Computed values

Compound, Symmetry, System, Method, Remark, Result
Al8SbAs7, "F-43m, #216", "Bi substituting for Al, ordered alloy, 16e site, CN = 4 (As), mean bond 2.48 Å", DD-RSH-CAM, "spin-orbit coupling matters here, and is left out", charge-state transition level (+1/0) referenced to the VBM 0.81 eV; charge-state transition level (+1/0) under the CBM 0.97 eV
GaN, -, "Sn-Mn pair (Sn_Ga–Mn_Ga), charge +1, spin 2, about C1 symmetry, nucleus: Ga with 4 N at 1.94 to 1.95 Å, 3.18 Å from the atom with the most spin", r2SCAN on HSE06 geometries, "the sign means little, as η is near 1", ⁶⁹Ga nuclear quadrupole coupling eQV_zz/h -4.31 MHz
hydrogen-passivated Si(100)-2×1 surface with one H bonded to each dimer Si atom, -, "reaction Si-H* + In(acac)3 → Si-In(acac)2* + Hacac (ligand exchange on a hydrogen-ended surface), cell area 1.18 nm²", HSE06-D3(BJ)//r2SCAN+rVV10, not checked against measurements, "adsorption energy E_ads of the reactant (negative = exothermic) -0.94 eV; energy of reaction ΔEr (reactants and products both separated) -0.55 eV; ΔE (separated reactants → adsorbed products, before desorption) -0.83 eV; E_des of the gas-phase product 0.27 eV"
GaAs, "F-43m, #216", "Si_As at the As core of the Lomer edge dislocation, Burgers vector 1/2⟨110⟩, line along ⟨110⟩, glide plane (001), core structure: 5/7 ring, one defect per 16.0 Å of line", r2SCAN, the crystal between the cell's cores is strongly sheared, "nearest-neighbour distance of Si in the bulk, charge state -1 2.37 Å; Löwdin charge of Si in the bulk, charge state -1 -0.07 e"
InGaZnO4 in the amorphous state, -, "O atom (bonded to 1 In, 1 Ga and 1 Zn; 2.69 Å from the defect) at interstitial H (charge -1; as H on metal; nearest metals In at 1.8 Å, In at 2.2 Å, Zn at 2.4 Å, Ga at 3.1 Å and Ga at 3.3 Å)", r2SCAN, such values missed their lab check; a learned potential made the glass; usually not the lowest form at this charge; includes a lasting rearrangement of the glass, ¹⁷O QCC (C_Q) 5.89 MHz; EFG tensor asymmetry 0.67
Ir(C2H4)2Cp adsorbed on Ir(111) precovered with 3.7 NH per nm², -, supercell area of 1.61 nm², RPBE//rev-vdW-DF2, the same calculation in rev-vdW-DF2 missed its lab check on clean surfaces; the layer has a lower arrangement that the search missed; the search may have missed a lower arrangement of the layer, formation energy (against Ir(C2H4)2Cp(g)) 0.10 eV
MgO, -, "Zr substituting for Mg, charge state +1, 1 unpaired electron, free-carrier scattering neglected, defect concentration 1 × 10²⁰ cm⁻³", PBEsol (partly with r2SCAN force constants) + T-matrix and Boltzmann transport, the same calculation in r2SCAN missed its lab check on dopants that give free carriers; the defect's scattering is probably a little low; leaves out scattering by the defect's spin or reorientation; sensitive to a small gap between the defect's levels, average defect scattering rate of 2 THz phonons from the force-constant difference alone 0.48 ns⁻¹; average defect scattering rate of 3 THz phonons from the force-constant difference alone 2.5 ns⁻¹; average defect scattering rate of 4 THz phonons from the force-constant difference alone 8.0 ns⁻¹; average defect scattering rate of 6 THz phonons from the force-constant difference alone 28 ns⁻¹; average defect scattering rate of 8 THz phonons from the force-constant difference alone 74 ns⁻¹; average defect scattering rate of 12 THz phonons from the force-constant difference alone 170 ns⁻¹
reactant complex of the gas-phase protolysis Pt(CH3O)(CH3)(cod) + CH3OH → Pt(CH3O)2(cod) + CH4, -, "singlet; cod: 1,5-cyclooctadiene", PW6B95-D3(BJ)//ωB97X-D3(BJ), not checked against measurements, relative enthalpy at 298 K (vs. separated reactants) -38.9 kJ/mol
reaction Ru(C6H6)(chd)* → Ru(cyclo[CH2CHCHCHCHCH])(C6H6)* + H* on Ru(0001) precovered with 7.5 CO per nm², -, "1.59 nm² cell, chd: 1,3-cyclohexadiene", harmonic transition-state theory on RPBE//rev-vdW-DF2, "any barrier to entering the layer is left out; may be too fast, as any rise to the separated fragments isn't counted", "log10(sr) at 300 °C, with sr the reactive sticking coefficient without blocking by the layer -17.4"
a-Al2O3 with an areal fluorine density of 7.2×10¹⁴ cm⁻², -, "ligand transfer F* + SiCl(CH3)3 → Cl* + SiF(CH3)3, which hands Cl to a top Al atom (originally bonded to 2 O and 2 F), 1.11 nm² supercell", ωB97M-V//r2SCAN+rVV10, "not checked against measurements; one patch of a glass that a learned potential made; the surface is metastable, as it has a lower form", "E_ads before reaction (negative = bound) -0.87 eV; reaction energy at infinite separation of both reactants and products -0.17 eV; reaction energy before product desorption, relative to the separated reactants -0.63 eV; desorption energy of the volatile product 0.45 eV"
a-In–Ga–Zn–O with cation ratio In:Ga:Zn = 2:1:3, -, "Zn atom (neighbours O at 1.97, 2.10, 2.12 and 2.14 Å; H at 1.65 Å; nearest metal Zn at 2.67 Å; 1.65 Å from the defect) at an O vacancy holding one H (charge -1; as H on metal; the missing O was bonded to 1 In and 3 Zn; nearest metals In at 1.6 Å, Zn at 2.0 Å, Zn at 2.0 Å, Zn at 2.2 Å and Zn at 3.1 Å)", HSE06 on r2SCAN geometries, "such values missed their lab check; a learned potential made the glass; it may ionize in a larger cell; metals trap two of the electrons, and in HSE06 such forms are almost never as stable as charge +1", ⁶⁷Zn quadrupolar coupling constant C_Q -24.2 MHz; EFG tensor asymmetry 0.65
ligand redistribution ZrCl4(g) + SiF4(g) → ZrCl3F(g) + SiClF3(g), -, -, PW6B95-D3(BJ)//ωB97X-D3(BJ), not checked against measurements, molar reaction enthalpy ΔrH at T = 298 K 35.5 kJ/mol
monoclinic HfO2, P21/c, "interstitial As, charge +3", r2SCAN, -, separation between arsenic and its 4th closest neighboring oxygen atom 2.45 Å; spring constant along the line from arsenic to the 4th closest oxygen atom -0.6 eV/Å²; shortest As–Hf interatomic distance 2.48 Å; spring constant for stretching between arsenic and the closest hafnium atom 16.9 eV/Å²
"H2O2-mediated cleavage of the Hf–N bond in aqueous solution (O–O bond preserved, oxidised hafnium nitride surface modelled as a HfF3-NHHf(OH)3 cluster)", -, "1 M etchant, 3 more waters treated explicitly, bond from the metal to the incoming group forms first", ωB97M-V/SMD//B3LYP-D4, "this method missed its lab check; includes the metal's uptake of water; the metal may hold too few waters; forms with a further bridge, which can be much lower, were left out", "ΔGRC relative to isolated reactants (T = 25 °C) -180.7 kJ/mol; ΔG‡(TS1) vs. separated reactants (Hf–O formation, 25 °C) -159.9 kJ/mol; relative Gibbs energy of intermediate 1 (bond intact, new group other than H2O on the metal center, 25 °C, separated reactants = 0) -193.0 kJ/mol; Gibbs free energy change from the isolated reactants to the second transition state (hydrogen transfer) at 25 °C -191.1 kJ/mol; G(INT2) − G(separated reactants) at 25 °C (bond intact, new non-aqua ligand on the metal) -214.0 kJ/mol; Gibbs free energy of TS3 (Hf-N bond cleavage) relative to the separated reactants at 25 °C -141.0 kJ/mol"
AlN, -, "Ti-C pair (Ti_Al–C_N), charge +1, spin 1/2, about C3v symmetry, nucleus: Al with 4 N at 1.89 to 1.90 Å, 4.32 Å from the atom with the most spin, mean of 6 alike", HSE06, the isotropic part lacks core polarization, ²⁷Al isotropic hyperfine coupling constant -0.23 MHz; ²⁷Al anisotropic hyperfine constant b (A∥ = a + 2b) 0.53 MHz
"TiO2(001) (anatase, hydroxylated, terminal OH at 4.7 nm⁻²)", -, "N atom (in C12H30N3Ti; bonded to 2 C and Ti; one of 3 alike) of the adsorbed product of the step O-H* + Ti(NEt2)4 → O-Ti(NEt2)3* + HNEt2, at a coverage of 0.78/nm²", HSE06 ΔSCF on r2SCAN+rVV10 geometries, "its lab check passed, but had no case like this; the real surface's full reconstruction is left out; the product may have lower forms", "N 1s binding energy (referenced to the vacuum level of the adsorbate-free surface, calibrated to one measured line) 402.70 eV"
aqueous oxidation of the Si-Si bond of SiF3-SiH2PH2 (a cluster model of phosphorus-doped silicon) by H2O2, -, "3 additional explicit water molecules, 1 M etchant, stepwise oxidation", ωB97M-V/C-PCM//B3LYP-D4, this method missed its lab check; the change with temperature is unreliable, "log10 k (Eyring, per bond, k in s⁻¹, 80 °C, 1 M etchant) 1.4"
additional Cl atom in a-Ti42C17N41, -, "averaged over cells, excluding ZPE", PBEsol on rescaled r2SCAN geometries, "not checked against measurements; the glass itself settled at a saddle, which makes this unsure; an unconverged hop may be higher; leaves out a cell with no converged saddle; for H in metallic glasses such barriers are mostly above the measured ones; a learned potential made the glass", activation energy Qp for permeation from gaseous Cl2 on a per-atom basis 2.56 eV
a-In–Ga–Zn–O with cation ratio In:Ga:Zn = 1:4:1, -, "O atom (bonded to 1 In and 2 Ga; 3.40 Å from the defect) at an O vacancy (charge 0; the missing O was bonded to 1 In and 2 Ga; nearest metals In at 1.2 Å, Ga at 1.6 Å, Ga at 3.2 Å, Ga at 3.3 Å and Ga at 3.4 Å)", r2SCAN, not checked against measurements; a learned potential made the glass; includes a lasting rearrangement of the glass; with the core hole its sign may differ, initial-state chemical shift of the O 1s binding energy from its mean in the defect-free film 0.05 eV; initial-state O 1s core-level binding energy shift relative to the same atom in the defect-free structure -0.33 eV
In-Ga-O in the amorphous phase (In:Ga at. ratio 1:2), -, "O atom (bonded to 3 Ga; 3.33 Å from the defect) at interstitial H (charge +1; as a hydroxyl; nearest metals Ga at 2.3 Å, Ga at 2.7 Å, In at 2.7 Å, Ga at 2.8 Å and Ga at 2.9 Å)", r2SCAN, such values missed their lab check; a learned potential made the glass; includes a lasting rearrangement of the glass, ¹⁷O QCC (C_Q) 6.58 MHz; EFG tensor asymmetry 0.24
C, Fd-3m, "S on C's site next to interstitial H, in its lowest form at each charge", DD-r2SCAN, -, charge-state transition level (0/−1) referenced to the VBM 5.48 eV; ∂(ε(0/-1) − E_VBM)/∂P 6 meV/GPa; pressure coefficient of the energy separation from the (0/-1) level up to the CBM -1 meV/GPa
4H-SiC, P63mc, "Ag on Si's site, 4H polytype, charge 0, spin 3/2, on the hexagonal site of Si, about C3v symmetry, nucleus: Si with 4 C at 1.84 to 1.89 Å, 3.11 Å from the atom with the most spin, mean of 6 alike", HSE06, -, ∫(ρ↑ − ρ↓) dV over the atom's Voronoi cell 0.012 electrons; net s-electron spin within the atom's projector augmented-wave sphere -0.002 electrons; atomic p spin population ρp (PAW sphere) -0.004 electrons; d contribution to the site's PAW-sphere spin magnetisation 0.010 electrons
"tin-doped Ga2O3 in the α (R-3c) phase (Sn on 3.12% of Ga sites, 1.3×10²¹ Sn atoms per cm³)", -, "periodic dopants in charge state q = 0, undoped lattice parameters from r2SCAN, w/o SOC", LAK on r2SCAN geometries, the same calculation in HSE06 missed its lab check, "calculated band-gap change ΔEg for jellium electron doping of the pure host to the same carrier concentration -0.014 eV; electron optical effective mass (undoped host, same electron concentration, jellium background) 0.438 m₀; Drude plasma frequency of the pristine host with the same electron concentration and a uniform compensating background 2.02 eV"
a-In–Ga–Zn–O with cation ratio In:Ga:Zn = 3:1:2, -, "O atom (bonded to 3 In; 3.86 Å from the defect) at interstitial H (charge +1; as a hydroxyl; nearest metals In at 2.4 Å, In at 2.4 Å, Ga at 2.4 Å, Zn at 2.6 Å and Zn at 3.2 Å)", r2SCAN, "not checked against measurements; a learned potential made the glass; without the cell's charged background, about 0.2 eV higher per unit of positive charge; with the core hole its sign may differ", initial-state chemical shift of the O 1s binding energy from its mean in the defect-free film -0.46 eV; initial-state O 1s core-level binding energy shift relative to the same atom in the defect-free structure 0.25 eV
w-Zn0.67Mg0.33O with 4.17% Ga and 2.08% compensating vacancies on the cation sublattice, -, "no applied stress, one SQS realization with cell contents Zn29Mg16Ga2O48", LDA, not checked against measurements, k_t² 13.5 %
bare (110)-oriented W, -, "band of the C-H stretch of CH bonded to two C and two W (mixed with the C-H stretch of CH bonded to two C and W; 2 modes per cell) at the reacting site after the step RuCp2 → Ru(C5H5)* + C5H5*, 1.1 nm² surface cell", PBEsol, the product may have lower forms, average length of the stretching bonds 1.095 Å
ligand exchange Rh(acac)(COD) + BCl3 → Rh(COD)Cl + BCl2OC(CH3)(CHC(CH3)(O)) in the gas phase, -, "acac: acetylacetonate, cod: 1,5-cyclooctadiene", r2SCAN-D4//ωB97X-D3(BJ), not checked against measurements, singlet TS enthalpy at 298 K with respect to the isolated reactants (step 1 of 2) -6.2 kJ/mol
"surface reaction CH3NH* → CH2NH* + H* over η2-CuAl(001) (Al/Cu termination, b < c < a setting)", -, -, rev-vdW-DF2, this method missed its lab check; the saddle is mainly another motion than the bond's breaking, activation energy from the adsorbed reactant 1.23 eV
reconstructed bare β-Ga2O3(010), -, "recoil ejection of Ga from the surface, Ga atom 0.29 Å below the topmost atom, with 4 Ga-O bonds to the surface, recoil along the outward surface normal, 1.37 nm² cell, 0 K", r2SCAN molecular dynamics, "not checked against measurements; it probably comes clear as an ion, and the cost of making it neutral is counted", "outward kinetic energy of escaped gallium (estimated, 14.6 eV recoil) 0.94 eV"
ligand redistribution MoI4(g) + SiH2Cl2(g) → MoHI3(g) + SiHCl2I(g), -, -, transition-state theory with Eckart tunneling on r2SCAN-D4//ωB97X-D3(BJ) (ωB97X-V for some structures), not checked against measurements, "log10 rate constant (cm3 molecule-1 s-1, 100 °C, high-P limit) -27.5; log10 rate constant (cm3 molecule-1 s-1, 200 °C, high-P limit) -24.8; log10 rate constant (cm3 molecule-1 s-1, 300 °C, high-P limit) -23.1; log10 rate constant (cm3 molecule-1 s-1, 400 °C, high-P limit) -21.8"
clean (001)-oriented C54 TiSi2 surface, -, "C atom (bonded to 3 H and N; one of 8 alike) of intact adsorbed Zr(NMe2)4, at a coverage of 0.64/nm²", r2SCAN on r2SCAN+rVV10 geometries, "the thin slab distorts; the surface is metastable, as it has a lower form; a bond of the surface opens", "Bader atomic charge q(C) in the electronic ground state 0.25 e; Bader charge on C in the core-hole state, including the charge of the hole -0.81 e; Bader electron gain ΔN of the adsorbate in response to core ionization (overestimates the transferred charge) 0.51; difference between the highest and lowest initial-state C 1s shifts of like atoms 0.17 eV"
TMS-functionalized α-cristobalite SiO2(101) with 2.4 O-TMS and 2.4 OH per nm², -, "O atom (in a molecule with no bond to the surface; bonded to C and Si; one of 4 alike) of intact adsorbed Si(OEt)4, at a coverage of 0.61/nm²", r2SCAN on r2SCAN+rVV10 geometries, one of several forms of this termination, "Bader atomic charge q(O) in the electronic ground state -1.40 e; Bader charge on O in the core-hole state, including the charge of the hole -0.79 e; Bader electron gain ΔN of the adsorbate in response to core ionization (overestimates the transferred charge) 0.06; difference between the highest and lowest initial-state O 1s shifts of like atoms 0.31 eV"